Calculated properties

crystal  space group  case  method  remark  result
OH-terminated α-cristobalite SiO2(101), 4.9 single SiOH/nm²  -  reaction O-SiMe2(NMe2)* + H2O2 → O-SiMe(NMe2)(OMe)* + H2O (oxidant's insertion; following O-H* + SiMe2(NMe2)2 → O-SiMe2(NMe2)* + HNMe2; the grafted Si is bonded to one O of the surface), 1.63 nm² supercell  r2SCAN+rVV10  not checked against measurements; a structure isn't fully relaxed  activation barrier (from the adsorbed state) 1.88 eV; transition-state energy (relative to the separated reactants) 1.18 eV; reverse barrier (from the adsorbed products) 5.54 eV
isolated Al⁰–Ta⁰ atom pair  -  lowest-energy state found, with respect to the isolated atoms  scalar-relativistic CCSD(T)  not checked against measurements  interaction energy (0.8 Å apart) 271.3 eV
dimerized Si(100) (2×1) with a monolayer of H, one on each dimer atom  -  O atom (in C3H6O2; bonded to H and C) of reacted EtCOOH (inserted into a surface Si-Si bond), at a coverage of 0.85/nm²  HSE06 ΔSCF on r2SCAN+rVV10 geometries  other products may be lower  core-level O 1s binding energy (from the vacuum level of the adsorbate-free surface, calibrated to one measured line) 537.50 eV
monoclinic gallium oxide  -  substitutional In impurity at the Ga site (In_Ga), octahedral Ga site, neutral charge state, defect concentration 1 × 10²⁰ cm⁻³, T = 300 K, RTA  HSE06 (partly with r2SCAN force constants) + T-matrix and Boltzmann transport  the same calculation in r2SCAN missed its lab check  phonon frequency (below which 50% of the heat is carried) 2.2 THz; phonon mean free path (below which 50% of the heat is carried) 73 nm
hydroxylated anatase TiO2(001) surface (4.7 terminal OH/nm²)  -  C atom (in C3H9Si; bonded to 3 H and Si; one of 3 alike) of the adsorbed product of the step O-H* + SiMe3(NMe2) → O-SiMe3* + HNMe2, at a coverage of 0.78/nm²  r2SCAN on r2SCAN+rVV10 geometries  the real surface's full reconstruction is left out; the product may have lower forms  Bader charge of C (ground state) -0.78 e; Bader charge of C (with the core hole, counting its charge) -1.42 e; adsorbate's gain of Bader electrons with the core hole (which overstates the charge transfer) 0.08
Cu (copper)  Fm-3m  pair of substitutional Ag and Cl atoms on the Cu sublattice, supercell, N_sites = 108  r2SCAN  this method missed its lab check on indium's pairs in Cu and Ag  binding energy (of the most stable configuration found, positive if they attract) 0.117 eV
isolated Sr⁰–Re⁰ atom pair  -  lowest-energy state found, with respect to the isolated atoms  scalar-relativistic MP2  not checked against measurements  interaction energy (0.6 Å apart) 1741.2 eV; interaction energy (0.7 Å apart) 992.9 eV; interaction energy (0.8 Å apart) 596.4 eV; interaction energy (0.9 Å apart) 365.6 eV; interaction energy (1 Å apart) 226.8 eV
the gas-phase dissociation TaHF3 → TaF3 + H  -  -  B2GP-PLYP-D3(BJ)//ωB97X-D3(BJ)  not checked against measurements  bond dissociation energy at 0 K 2.52 eV
O-terminated TiN(111) with 1 ML O on the sites of the next N layer and H on 1/3 of the O atoms  -  reaction C5H13O2Si* + H* → C3H8 + C2H6O2Si* at a full inhibitor layer of trimethoxy(propyl)silane (bound by Si(nPr)(OMe)3 + H* → SiC5H13O2* + CH4O; 1.8 per nm²), surface cell area 1.62 nm²  optB88-vdW//r2SCAN+rVV10  r2SCAN+rVV10 missed its lab check on layers' densities and losses; the gaseous product is hardly bound there  reaction energy (to the adsorbed products) 1.67 eV
cristobalite-like GeSe2  I-42d  interstitial P  DD-RSH-CAM  a lower state may be missing; this method missed its lab check  transition level above valence band (+1/0) 1.04 eV; transition level below conduction band (+1/0) 1.83 eV; transition level above valence band (0/-1) 1.34 eV; transition level below conduction band (0/-1) 1.54 eV
InGaZnO4 in the amorphous state  -  O atom (neighbours Ga at 1.84 Å (which has 4 O), Zn at 1.93 Å (4 O), Zn at 2.05 Å (4 O); 2.95 Å from the defect) at an O vacancy (charge 0; the missing O was bonded to 1 Ga and 3 Zn; nearest metals Zn at 1.7 Å, Zn at 1.8 Å, Ga at 1.8 Å, Zn at 2.6 Å and In at 3.4 Å)  r2SCAN  such values missed their lab check; a learned potential made the glass  quadrupole coupling C_Q of ¹⁷O -3.26 MHz; field-gradient asymmetry η 0.74
bare Pt(111)  -  reaction HfCl4 → HfCl3* + Cl* at a full inhibitor layer of ethanol (bound by EtOH → C2H5O* + ½ H2; 4.2 per nm²), less one molecule per cell,, 1.67 nm² cell  optB88-vdW//r2SCAN+rVV10  not checked against measurements; a lower path may exist; from a constrained structure, not a true saddle; the inhibitors move aside, over an unknown barrier  transition-state energy (relative to the separated reactants) -0.83 eV; activation barrier (from the adsorbed state) 0.79 eV; shift of the transition-state energy by the inhibitor (inhibited less uninhibited surface, each at its best site) 0.40 eV
reaction H2SO4 + W(O)2(OH)(OW(O)2(OH)) → W(O)2(OH)(OS(O)2(OH)) + W(O)2(OH)2 in aqueous solution  -  1 M undissociated species in pure water, implicit solvent only  ωB97M-V/SMD//B3LYP-D4  checked against only a few measurements  Gibbs energy of reaction at 25 °C 26.8 kJ/mol; electronic energy of reaction 29.0 kJ/mol
adsorbed B atom on the Si-terminated IrSi(011) surface (axes b < a < c)  -  -  rev-vdW-DF2  -  shortest bond from adsorbate B to surface Ir 2.04 Å; shortest bond from adsorbate B to surface Si 2.14 Å
atomic Si adsorbed on Ir(211)  -  -  r2SCAN+rVV10//rev-vdW-DF2  the same calculation in rev-vdW-DF2 missed its lab check  formation energy (against SiH4(g) and H2(g)) -2.67 eV
beta-silicon nitride  -  interstitial B (B_i), net charge +1 e  PBEsol (partly with r2SCAN force constants) + T-matrix  not checked against measurements; the defect's scattering is probably a little low; a weak resonance can come from the cell's size; this method makes the pure crystal's conductivity far too high  resonant phonon-scattering frequency 4.2 THz